DFT results

[PBEsol] InSe, sheet, ε_xx = +4%, other strain components zero, x ∥ shortest lattice vector: mean nearest-neighbour (NN) spacing = 2.667 Å, thickness d from the bottommost to the topmost atom = 3.291 Å, minimum distance from In to its nearest neighbors = 2.667 Å, maximum first-shell In–neighbour separation r_max = 2.762 Å
[PBEsol] SnInAu3 (P2/m), using the Au3InBi cell parameters: mean nearest-neighbour (NN) spacing = 2.785 Å, mean bond length between the Sn site and its 11 nearest neighbours = 3.150 Å
[PBEsol] VFeBa2O6 (Pmm2), (100) biaxial strain, ε_∥ = -4.5%, ε_⊥ = 0: mean nearest-neighbour (NN) spacing = 2.038 Å, minimum distance from V to its nearest neighbors = 1.849 Å, maximum first-shell V–neighbour separation r_max = 1.923 Å
[PBEsol] Si7C (P-43m), (111) biaxial strain, ε_∥ = +1.6%, ε_⊥ = 0: mean nearest-neighbour (NN) spacing = 2.141 Å, minimum distance from Si to its nearest neighbors = 2.014 Å, maximum first-shell Si–neighbour separation r_max = 2.353 Å
[PBE] NbPb2ScO6 (Pmm2), +3% shear, axes [010] and [001]: mean nearest-neighbour (NN) spacing = 2.044 Å, minimum distance from Nb to its nearest neighbors = 1.810 Å, maximum first-shell Nb–neighbour separation r_max = 2.040 Å
[PBEsol] Ru2GdGe2 (I4/mmm), using the GdFe2Ge2 cell parameters: mean nearest-neighbour (NN) spacing = 2.502 Å, mean bond length between the Ru site and its 4 nearest neighbours = 2.363 Å
[PBEsol] Ta2PdS5, sheet: mean nearest-neighbour (NN) spacing = 2.419 Å, thickness d from the bottommost to the topmost atom = 4.530 Å, lattice parameter a = 3.402 Å, cell parameter along the b axis = 15.15 Å, average distance from the S site to its first coordination shell = 2.453 Å
[PBE+D3(BJ)] Bi3SbSe3Te3 (R3m), +4.5% shear strain between [11-20] and [1-100]: mean nearest-neighbour (NN) spacing = 2.962 Å, minimum distance from Bi to its nearest neighbors = 2.867 Å, maximum first-shell Bi–neighbour separation r_max = 3.215 Å
[PBEsol] CuSbS2 (R-3m), using the CuSbSe2 cell parameters: mean nearest-neighbour (NN) spacing = 2.697 Å, mean bond length between the S site and its 6 nearest neighbours = 2.744 Å
[PBE] Cu5Ge2 (R-3m), (0001) biaxial strain, ε_∥ = -3.6%, ε_⊥ = 0: mean nearest-neighbour (NN) spacing = 2.427 Å, minimum distance from Ge to its nearest neighbors = 2.418 Å, maximum first-shell Ge–neighbour separation r_max = 2.851 Å
[r2SCAN] PbMgAs2 (P3m1), using the MgSnAs2 cell parameters: mean nearest-neighbour (NN) spacing = 2.585 Å, mean bond length between the Pb site and its 4 nearest neighbours = 2.717 Å
[r2SCAN] Al2NP (P3m1), (0001) biaxial strain, ε_∥ = +2%, ε_⊥ = 0: mean nearest-neighbour (NN) spacing = 2.041 Å, minimum distance from N to its nearest neighbors = 1.900 Å, maximum first-shell N–neighbour separation r_max = 2.097 Å
[rev-vdW-DF2] MoSSe (P-6m2), +4.5% shear, axes [1-100] and [0001]: mean nearest-neighbour (NN) spacing = 2.473 Å, minimum distance from Se to its nearest neighbors = 2.523 Å, maximum first-shell Se–neighbour separation r_max = 2.528 Å
[PBE] Fe5Pd (P-6m2), using the PdNi5 cell parameters: mean nearest-neighbour (NN) spacing = 2.514 Å, mean bond length between the Fe site and its 12 nearest neighbours = 2.550 Å
[PBE] Sb, sheet: mean nearest-neighbour (NN) spacing = 2.858 Å, thickness d from the bottommost to the topmost atom = 2.819 Å, lattice parameter a = 4.365 Å, cell parameter along the b axis = 4.872 Å, mean bond length between the Sb site and its 3 nearest neighbours = 2.912 Å
[PBEsol] ScAs (Fm-3m), using the ScSb cell parameters: mean nearest-neighbour (NN) spacing = 2.902 Å, mean bond length between the As site and its 6 nearest neighbours = 2.902 Å
[PBEsol] Cs3KBrICl2 (P4/mmm), +1.5% shear, axes [001] and [100]: mean nearest-neighbour (NN) spacing = 3.480 Å, minimum distance from Cl to its nearest neighbors = 3.480 Å, maximum first-shell Cl–neighbour separation r_max = 3.584 Å
[PBEsol] Nb2Ta3C5 (Cm), under uniaxial strain of +1.5% in the [001] direction, other dimensions fixed: mean nearest-neighbour (NN) spacing = 2.257 Å, minimum distance from Ta to its nearest neighbors = 2.248 Å, maximum first-shell Ta–neighbour separation r_max = 2.281 Å
[r2SCAN] WSSe, sheet, ε_xx = +4%, other strain components zero, x ∥ shortest lattice vector: mean nearest-neighbour (NN) spacing = 2.444 Å, thickness d from the bottommost to the topmost atom = 3.387 Å, minimum distance from S to its nearest neighbors = 2.398 Å, maximum first-shell S–neighbour separation r_max = 2.434 Å
[PBEsol] NiPtFe2 (Pmmm), (010) biaxial strain, ε_∥ = +4.5%, ε_⊥ = 0: mean nearest-neighbour (NN) spacing = 2.572 Å, minimum distance from Pt to its nearest neighbors = 2.682 Å, maximum first-shell Pt–neighbour separation r_max = 2.727 Å
[PBEsol] CoRh (P21/m), on the lattice of CoFe: mean nearest-neighbour (NN) spacing = 2.364 Å, mean bond length between the Rh site and its 8 nearest neighbours = 2.462 Å
[PBE] Hf2Cd (I4/mmm), on the lattice of Ti2Cd: mean nearest-neighbour (NN) spacing = 2.865 Å, mean bond length between the Hf site and its 12 nearest neighbours = 2.964 Å
[PBE] TaTe2, sheet: mean nearest-neighbour (NN) spacing = 2.815 Å, thickness d from the bottommost to the topmost atom = 3.663 Å, lattice parameter a = 3.703 Å, mean bond length between the Te site and its 3 nearest neighbours = 2.815 Å
[PBE] FeLiO2 (P63mc), (0001) biaxial strain, ε_∥ = +1.5%, ε_⊥ = 0 (remark: not the ground state): mean nearest-neighbour (NN) spacing = 2.079 Å, minimum distance from Fe to its nearest neighbors = 2.061 Å, maximum first-shell Fe–neighbour separation r_max = 2.077 Å